First-principles data

Pt (100) [Fm3̄m]/ZnAl₂Te₄ (100) [I4̄] interface / r2SCAN+rVV10 / shortest distance across 2.41 Å / interface dipole 0.353 eV
HfW₂ (111) [Fd3̄m]/K₃Sb (0001) [P6₃/mmc] interface / r2SCAN+rVV10 / shortest distance across 2.83 Å / interface dipole 3.88 eV
TiIr₃ (111) [Pm3̄m]/SrSb₂O₆ (112̄0) [P3̄1m] interface / r2SCAN+rVV10 / shortest distance across 1.98 Å / interface dipole 0.518 eV
P42/mnm TaO2(101) on Fd-3m Si(111) / r2SCAN+rVV10 / shortest distance across 1.71 Å / interface dipole -1.57 eV
Au (111) [Fm3̄m]/BAs (111)A [F4̄3m] interface, lattice match 3 / r2SCAN+rVV10 / shortest distance across 2.15 Å / interface dipole 0.0881 eV
Fm-3m Pt(110) on Cmce BaSiN2(010) / r2SCAN+rVV10 / shortest distance across 3.25 Å / interface dipole 3.57 eV
FeNi (001) [P4/mmm]/KNbO₃ (100) [Amm2] interface / r2SCAN+rVV10 / shortest distance across 1.90 Å / interface dipole 2.58 eV
CoSn₂ (101) [I4/mcm]/InF₃ (101̄4) [R3̄c] interface / r2SCAN+rVV10 / shortest distance across 1.95 Å / interface dipole -2.55 eV
Im-3m Mo(110) on P42/mnm MgF2(100) / r2SCAN+rVV10 / shortest distance across 2.25 Å / interface dipole -0.104 eV
Ni₃B (010) [Pnma]/B₆O (101̄1) [R3̄m] interface / r2SCAN+rVV10 / shortest distance across 1.96 Å / interface dipole -0.452 eV
P-3m1 ZrTe2(0001) on Fm-3m HgF2(111), fit 2 / r2SCAN+rVV10 / shortest distance across 2.85 Å / interface dipole -1.29 eV
Zr₂Si (101) [I4/mcm]/AlN (101̄0) [P6₃mc] interface / r2SCAN+rVV10 / shortest distance across 2.12 Å / interface dipole -0.380 eV
Fm-3m TiC(100) on Fm-3m Rb2O(100) / r2SCAN+rVV10 / shortest distance across 3.30 Å / interface dipole 3.01 eV
Pt (100) [Fm3̄m]/Sr₃Ti₂O₇ (001) [I4/mmm] interface / r2SCAN+rVV10 / shortest distance across 2.15 Å / interface dipole 3.92 eV
C (110) [Fd3̄m]/Cs₂O (0001) [R3̄m] interface / r2SCAN+rVV10 / shortest distance across 3.36 Å
P6/mmm VB2(10-12) on F-43m GaSb(100), fit 2 / r2SCAN+rVV10 / shortest distance across 2.33 Å / interface dipole -1.01 eV